First-principles data

Q: What does HISS give for a Si dangling bond (backed by three Si, a centre of the Pb family) with added H near the interface of (110) silicon with a SiO2 overlayer (distance from interface 2 into the Si: 0.9 Å) (remark: one site in one model; shallow levels aren't counted; a lower structure may be missing)?
A: The defect charge stable across the Si bandgap is 0.00 e.